| Compound | Symmetry | Functional | Mean atomic volume [Å³ per atom] |
|---|---|---|---|
| In2Al2BAs3P2 | Cm | PET-OMat-S+D3(BJ) (machine-learned potential) | 21.4 |
| tetragonal MgNiN | P4/mmm, tetragonal | PET-OMat-S (machine-learned potential) | 11.7 |
| monoclinic Bi₂Se₂S | C2/m, monoclinic | r2SCAN+D3(BJ) | 28.0 |
| orthorhombic La₃Pd₄Ga₄ | Immm, orthorhombic | HSE | 21.6 |